Calculated properties

At the r2SCAN+rVV10 level, the band of the bend of GeH bonded to two Si (mixed with the bend of H bonded to Ge and Si; the higher in wavenumber of 2 such; one mode per cell) at the reacting site after the step Cl* + H* → HCl(g) (with both atoms from the first of two neighbouring top atoms that aren't dimerised (SiH-Cl and GeH-H); each site atom also has an outer H) on otherwise H-covered Si(001)-2×1 (2.4 nm² cell) (remark: the product may have lower forms) shows a share of the named motion in the band of 74 %.